Q: What does r2SCAN give for Zn2MgO3 (space group P3m1) ((0001) biaxial strain, ε = +0.75%)?
A: The perpendicular strain ε⊥ along the (0001) normal is -0.835 %.

Task: estimate the PBEsol result for InSc2YN4 (space group R3m) ((0001) biaxial strain, ε = -2.4%).
Answer: perpendicular strain ε⊥ along the (0001) normal 1.305 %

Q: What does PBE give for ordered Si0.5Ge0.5 (space group P3m1) ((0001) biaxial strain, ε = +0.8%)?
A: The perpendicular strain ε⊥ along the (0001) normal is -0.253 %.

Task: estimate the PBEsol result for ScMg2Se3F (space group P-6m2) (+3% biaxial strain in the (0001) plane).
Answer: perpendicular strain ε⊥ along the (0001) normal -1.793 %

Q: What does PBE+D3(BJ) give for beta-InSe (space group P63/mmc) (+1.5% biaxial strain in the (0001) plane)?
A: The perpendicular strain ε⊥ along the (0001) normal is -1.040 %.

Task: estimate the PBE result for InAu (space group P3m1) ((0001) biaxial strain, ε = -1%).
Answer: perpendicular strain ε⊥ along the (0001) normal 0.907 %

Q: What does PBEsol give for ordered Ge0.25Si0.75 (space group P3m1) ((0001) biaxial strain, ε = -2.4%)?
A: The perpendicular strain ε⊥ along the (0001) normal is 0.881 %.

Q: What does rev-vdW-DF2 give for TiMoS3Se (space group P3m1) (+1.5% biaxial strain in the (0001) plane)?
A: The perpendicular strain ε⊥ along the (0001) normal is -0.624 %.

Task: estimate the r2SCAN result for AuAg3In (space group R3m) (-0.75% biaxial strain in the (0001) plane).
Answer: perpendicular strain ε⊥ along the (0001) normal 0.891 %

Q: What does PBE give for Al4AgNi2Ru (space group R-3m) ((0001) biaxial strain, ε = +1.2%)?
A: The perpendicular strain ε⊥ along the (0001) normal is -0.912 %.

Q: What does PBE give for α-Si3N4 ((0001) biaxial strain, ε = +1.2%)?
A: The perpendicular strain ε⊥ along the (0001) normal is -0.620 %.

Task: estimate the PBEsol result for 4H-ZnSe ((0001) biaxial strain, ε = +1.2%).
Answer: perpendicular strain ε⊥ along the (0001) normal -0.735 %

Q: What does PBE+D3(BJ) give for CdI2-type PtSe2 ((0001) biaxial strain, ε = +2%)?
A: The perpendicular strain ε⊥ along the (0001) normal is -2.600 %.

Q: What does PBE+D3(BJ) give for WVSSe3 (space group P3m1) ((0001) biaxial strain, ε = +2%)?
A: The perpendicular strain ε⊥ along the (0001) normal is -0.718 %.

Q: What does PBEsol give for NiCoRuSi6 (space group P3m1) ((0001) biaxial strain, ε = +1%)?
A: The perpendicular strain ε⊥ along the (0001) normal is -0.841 %.

Task: estimate the PBEsol result for PbCaF4 (space group R-3m) ((0001) biaxial strain, ε = +1%).
Answer: perpendicular strain ε⊥ along the (0001) normal -1.030 %

Q: What does r2SCAN give for TiZrPb2O6 (space group R3m) ((0001) biaxial strain, ε = -0.5%)?
A: The perpendicular strain ε⊥ along the (0001) normal is 0.359 %.

Q: What does PBE+D3(BJ) give for MoSeTe (space group P-6m2) ((0001) biaxial strain, ε = +1%)?
A: The perpendicular strain ε⊥ along the (0001) normal is -0.434 %.

Q: What does PBE give for NbTa2N3 (space group P-6) ((0001) biaxial strain, ε = -2.4%)?
A: The perpendicular strain ε⊥ along the (0001) normal is 1.279 %.

Task: estimate the PBE+D3(BJ) result for V2TaMoS8 (space group P-6m2) (+2.25% biaxial strain in the (0001) plane).
Answer: perpendicular strain ε⊥ along the (0001) normal -1.059 %

Task: estimate the PBE result for Sn4Ge2SeTe5 (space group P3m1) ((0001) biaxial strain, ε = -1.5%).
Answer: perpendicular strain ε⊥ along the (0001) normal 1.682 %

Q: What does PBE+D3(BJ) give for In2AgAu2 (space group P3m1) ((0001) biaxial strain, ε = +1.5%)?
A: The perpendicular strain ε⊥ along the (0001) normal is -1.564 %.

Q: What does PBE+D3(BJ) give for In5Ag4Au3 (space group P3m1) ((0001) biaxial strain, ε = -1%)?
A: The perpendicular strain ε⊥ along the (0001) normal is 0.828 %.

Q: What does r2SCAN give for Al3P2As (space group P-3m1) ((0001) biaxial strain, ε = +1%)?
A: The perpendicular strain ε⊥ along the (0001) normal is -0.718 %.